Simulation summary

AlB2-type TaB2 (space group P6/mmm, No. 191), W substitutional on Ta (W_Ta), site fraction 1/8 / optB86b-vdW / density of states within about 0.4 eV of the Fermi level 0.323 states/eV per atom
titanium tantalum niobium germanide TiTa4NbGe3 (space group R3, No. 146) / PBEsol / volume 17.5 Å³ per atom
Y-Au-Ga compound Y3Au7Ga4 (space group P-1, No. 2) / SCAN+rVV10 / density of states within about 0.4 eV of the Fermi level 0.431 states/eV per atom
Zr-Pt-Ni compound Zr2PtNi2 (space group P4/mbm, No. 127), Au substitutional on Pt (Au_Pt), site fraction 1/6 / BEEF-vdW / density of states within about 0.4 eV of the Fermi level 0.717 states/eV per atom
Ba-Pd-Ga compound BaPd2Ga (space group R-3m, No. 166), (11-20)-oriented surface, 4.4 Å slab / r2SCAN (remark: doubtful) / density of states within about 0.2 eV of the Fermi level 0.640 states/eV per atom
Na2Nb2Se3S (space group P3m1, No. 156), neutral Na monovacancy (V_Na) (next to 3 S and 3 Se), 32-atom simulation cell / PBEsol (remark: doubtful) / net spin moment of the cell 0.429 μB / largest spin moment on one atom 0.057 μB
cadmium platinum silicide Cd2Pt3Si (space group R-3m, No. 166) / r2SCAN / lattice constant a 5.531 Å / lattice constant c 11.35 Å / density 13.88 g/cm³ / mean distance to the nearest neighbour 2.580 Å / mean distance from Cd to its 16 nearest neighbours 3.108 Å
nickel germanide NiGe2 (space group Fm-3m, No. 225) / PBEsol / lowest optical phonon at the zone centre (negative if imaginary) 185.2 cm⁻¹
Ca-La-In-Sn compound CaLaInSn (space group F-43m, No. 216), neutral Sn-on-Ca antisite (Sn_Ca), 32-atom simulation cell / r²SCAN+SOC / density of states within about 0.4 eV of the Fermi level 0.591 states/eV per atom
Mg2SiSe4 (space group Fd-3m, No. 227) / r2SCAN / formation energy -0.94 eV per atom
Ba-Pd-Sn compound BaPdSn3 (space group I4mm, No. 107), neutral Pd-on-Sn antisite (Pd_Sn) (8-fold site), 25 atoms per supercell, pure elements as reference / r2SCAN / formation energy 0.53 eV
Co-Ni compound Co3Ni (space group R-3m, No. 166), (11-20)-oriented surface, 6.1 Å slab / r²SCAN+rVV10 (remark: doubtful: it includes the strain energy of another functional's geometry) / surface energy 2.89 J/m²
Mn5Cr3Co4Ge4 (space group P-43m) / LDA (remark: doubtful) / density of states within about 0.4 eV of the Fermi level 0.561 states/eV per atom / spin polarisation near the Fermi level 40.33 % / largest spin moment on one atom 2.423 μB
Mn-Au compound MnAu3, (100) slab, ~8 Å thick / HSE06 / calculated band gap 0.00 eV
Hf3Zr2S5Se5 (space group Cm, No. 8) / HSE06+D3(BJ) / calculated band gap 1.31 eV
Sr-Ag-Sn compound SrAg6Sn2 (space group P4/mmm, No. 123), Cu substitutional on Ag (Cu_Ag) (14-fold site), site fraction 1/24 / PBEsol / substitution energy 0.24 eV
cubic double perovskite Sr2AlTaO6, Ag substitutional on Ta (Ag_Ta), site fraction 1/4 / r2SCAN / calculated widest gap near the Fermi level 3.161 eV / calculated gap between filled and empty levels 0.890 eV
magnesium cadmium zinc oxide Mg2CdZnO4 (space group Cm, No. 8), (010)-oriented surface, 6.7 Å slab / HSE06 / mean distance to the nearest neighbour 1.937 Å / distance between the film's outermost nuclei 5.294 Å / shortest distance between two atoms 1.875 Å
3R-AgInO2, Se substitutional on Ag (Se_Ag), site fraction 1/16 / PBEsol / substitution energy 0.54 eV
Mg-Ir-Cu compound Mg4IrCu (space group P4/mmm, No. 123), neutral C in an interstitial position (C_i), 24-atom simulation cell / r²SCAN+SOC / density of states within about 0.4 eV of the Fermi level 0.280 states/eV per atom
MgCdZnSe2S (space group C2, No. 5) / WC / electron effective mass 0.13 electron masses
scandium chromium carbide Sc2CrC2 (space group C2/m, No. 12), Mn substitutional on Cr (Mn_Cr), site fraction 1/6 / LDA / density of states within about 0.4 eV of the Fermi level 0.620 states/eV per atom
InGaSe2 (space group C2/m) / r²SCAN+D3(BJ) / formation energy -0.65 eV per atom
TiSnS3Se (space group Imm2, No. 44), As substitutional on Se (As_Se), site fraction 1/6 / r²SCAN+SOC (remark: doubtful: it includes the strain energy of another functional's geometry) / substitution energy 1.36 eV